First-principles data

Compound, Space group, Functional, Energy of formation [eV/atom]
Ca2Ag3ZnGa4, P-4m2, r2SCAN meta-GGA, -0.3